At the GGA-PBEsol level, a neutral O vacancy (4-fold site) in CaWO4 (P2/c) (24-atom cell, from the pure elements) shows a defect formation energy of 5.27 eV.
At the r²SCAN+rVV10 level, a neutral S-on-Pb antisite in monoclinic PbSnSSe (#11) (32-site supercell, all Δμ = 0 relative to the elemental phases) (remark: doubtful: it includes the strain energy of another functional's geometry) shows a defect formation energy of 2.41 eV.
According to HSE, a neutral native Ba interstitial in hexagonal Ba2Ga3Si (#187) (24-site supercell, all Δμ = 0 relative to the elemental phases) (remark: doubtful: it includes the strain energy of another functional's geometry) has a defect formation energy of 2.74 eV.
According to HSE, a neutral Br vacancy defect in cubic ordered NaBr0.25I0.75 (#221) (32-site supercell, all Δμ = 0 relative to the elemental phases) (remark: doubtful: it includes the strain energy of another functional's geometry) has a defect formation energy of 4.20 eV.